Simulation summary

compound, space group, method, result
Sn2LiIBr4, "C2/m, no. 12", r²SCAN+rVV10, electron m* at 20° relative to [101] 0.38 m₀; electron m* (∥ b) 0.63 m₀; electron m* at 2° relative to [10−1] 0.96 m₀
MoZrO4, "I41/amd, no. 141", r²SCAN+U, ab-plane effective electron mass 0.78 m₀; electron effective mass along [001] 8.6 m₀
TaInMg2N4, "I-42m, no. 121", DFT (r2SCAN), ab-plane effective electron mass 0.52 m₀; electron effective mass along [001] 4.0 m₀
Li2SrSnS4, I-42m, DFT (r2SCAN), ab-plane effective electron mass 0.80 m₀; electron effective mass along [001] 0.78 m₀
YSiS3, "P21/c, no. 14", DFT (r2SCAN), electron m* at 14° relative to [10−1] 1.2 m₀; electron m* at 19° relative to [101] 2.8 m₀; electron m* (∥ b) 2.9 m₀
PuCuCl6, "C2/m, no. 12", r²SCAN+rVV10, electron m* at 4° relative to [101] 2.5 m₀; electron m* (∥ b) 13 m₀
C4O8N8Cl4, "P21/c, no. 14", r²SCAN+rVV10, m_n* at 5° to the bc-plane normal 47 m₀
Ga2MnTeS3, "P1, no. 1", DFT (r2SCAN), m_e* at 22° from b 1.2 m₀; electron effective mass along a direction 10° from [001] 1.8 m₀; m_n* at 14° to the bc-plane normal 3.9 m₀
Cu2CoB2O6, P21/c, r²SCAN+U, electron m* at 9° relative to [101] 6.0 m₀; electron m* at 25° relative to the a axis 14 m₀
Ag2HgSnTe2Se2, C2, r²SCAN+rVV10, electron m* (∥ b) 0.074 m₀; electron mass 16° off the ab-plane normal 0.075 m₀; electron m* at 16° relative to the a axis 0.10 m₀
Rb2Mg(SO4)2·6H2O, "P21/c, no. 14", DFT (r2SCAN), electron effective mass along a direction 3° from [001] 0.51 m₀; m_n* at 3° to the bc-plane normal 0.52 m₀; electron m* (∥ b) 0.54 m₀
FrO8, "Immm, no. 71", DFT (r2SCAN), electron effective mass along a 3.0 m₀; electron m* (∥ b) 3.3 m₀; electron effective mass along [001] 6.9 m₀
silver phosphate, "C2/c, no. 15", DFT (r2SCAN), electron mass 10° off the ab-plane normal 0.40 m₀; electron m* (∥ b) 0.62 m₀; electron m* at 10° relative to the a axis 0.96 m₀
C24H36N2O4S2, "P-1, no. 2", r²SCAN+rVV10, electron m* at 10° relative to the a axis 1.6 m₀; m_e* at 2° from b 6.5 m₀
Tl5Se2Cl, "P4/ncc, no. 130", r²SCAN+rVV10, ab-plane effective electron mass 0.48 m₀; electron effective mass along [001] 0.30 m₀
Tl3Ni2PaO6, C2/m, r²SCAN+U, electron effective mass along a 0.28 m₀; electron m* (∥ b) 0.36 m₀; electron effective mass perpendicular to the ab plane 5.2 m₀